First-principles data

Formula, Space group, System, Theory, Remark, Result
SrTl3, Pm-3m, "(111) surface, 11.3 Å film", DFT (r2SCAN), "doubtful: the cells may differ in a second way, such as a distortion that only some of them made, so their differences needn't come from the stated change", DOS near EF (about ±0.2 eV) 0.771 states/eV per atom
tetragonal La2H5, I41/amd, "(110) facet, slab thickness = 5.8 Å", DFT (LDA), doubtful: it includes the strain energy of another functional's geometry, surface energy per unit area 1.0 J m⁻²
trigonal Co8MoNb3, P3m1, "neutral missing Nb atom (next to 12 Co, 1 Mo and 3 Nb), relative to the pure elements, supercell of 36 atoms", MACE-MPA-0 (machine-learned potential), -, formation energy 3.0 eV
PtCu6Zn, P4/mmm, "neutral Zn-on-Cu antisite (site 1 of 2), 32-atom cell, from the pure elements", DFT-PBEsol, -, formation energy -0.3 eV
monoclinic Ni5Pt2Fe3, P2/m, -, DFT-PBEsol, -, unit-cell parameter a 6.214 Å; length of lattice vector b 2.584 Å; lattice constant c 7.601 Å; mass density 12.03 g/cm³; average nearest-neighbor distance ⟨dNN⟩ 2.477 Å; lattice parameter β (conventional cell) 105.7 °
Pt, -, "(10-10)-oriented film, approximately 10 Å thick, with Ag on the outermost Pt sites", DFT-PBEsol, -, calculated VBM–CBM gap 0.0 eV
Y2CF2, -, "(11-20)-oriented film, roughly 7 angstroms thick, using the ordered phase's crystallographic axes, outermost yttrium atoms replaced by lutetium", hybrid DFT (HSE06), -, valence band maximum below the vacuum level 3.7 eV
tetragonal Ru2CaP2, I4/mmm, "substitutional Sr impurity at the Ca site, substituted fraction x = 1/5", HISS, -, DOS near EF (about ±0.4 eV) 0.193 states/eV per atom
monoclinic Sn2TaHf2Se10, C2/m, "2D form, 1L", r²SCAN+D3(BJ), -, DOS near EF (about ±0.2 eV) 0.128 states/eV per atom
monoclinic WCu2O5, C2/m, "substitutional S impurity at the O site (4-fold site), substituted fraction x = 1/20", HSE12, -, calculated energy separation between the highest filled and lowest empty states 3.204 eV; total spin moment ms of the cell 8 Bohr magnetons; max. atomic spin moment ms 0.796 Bohr magnetons
tetragonal In2FeSe4, I-42m, "(101) facet, slab thickness = 5.1 Å", r²SCAN+rVV10, -, max. atomic spin moment ms 3.416 Bohr magnetons
AgGa6Sn, P4/mmm, "Cu substituting for Ag, 1 in 4", DFT (r2SCAN), -, ΔE_sub 0.1 eV
rhombohedral ZrTe2, R-3m, "2D form, 2 ML", MS-PBEl, doubtful, E_vac − EF 4.8 eV
triclinic ordered AgAl0.5Ga0.5S0.5Se1.5, P1, -, BEEF-vdW, -, me* 0.14 mₑ
Mg6AuGa, I4/mmm, "(100) surface, 12.3 Å film", AM05, -, calculated VBM–CBM gap 0.0 eV
LiNbO2, P63/mmc, "Ir substituting for Li, 5.56% Ir", r²SCAN0, -, calculated largest energy gap near the Fermi level 3.160 eV; calculated energy separation between the highest filled and lowest empty states 3.160 eV; total spin moment ms of the cell 2 Bohr magnetons; max. atomic spin moment ms 1.494 Bohr magnetons
tetragonal PdRu3Ti8, P4/mmm, "neutral Ti antisite on the Ru site (site 2 of 2), relative to the pure elements, supercell of 48 atoms", DFT (r2SCAN), -, formation energy 2.3 eV
hexagonal InCuSc, P-62m, "(10-10) facet, slab thickness = 19.0 Å", DFT (LDA), -, E_vac − EF 3.5 eV
orthorhombic ordered CoTeCl0.5Br0.5, Pmm2, -, HISS, -, calculated VBM–CBM gap 0.0 eV
Co3Fe2, -, "(0001)-oriented film, thickness ≈ 8 Å, indexed as {111} in the underlying cubic cell, Mn substituted for the outermost Co", hybrid DFT (HSE06), -, max. atomic spin moment ms 4.231 Bohr magnetons
tetragonal InFeZr2, P4/mmm, "(110) facet, slab thickness = 8.9 Å", DFT (LDA), doubtful: it includes the strain energy of another functional's geometry, surface energy per unit area 1.7 J m⁻²
La3Au3Sb4, I-43d, -, DFT (r2SCAN), -, unit-cell parameter a 10.21 Å
monoclinic V2WNb3C6, Pm, -, DFT (r2SCAN), -, unit-cell parameter a 5.363 Å; length of lattice vector b 3.086 Å; lattice constant c 7.508 Å
monoclinic NiMnSc2O6, P21/c, "neutral missing O atom (site 2 of 3), relative to the pure elements, supercell of 40 atoms", r²SCAN+rVV10, not the ground state; doubtful: it includes the strain energy of another functional's geometry, formation energy 4.4 eV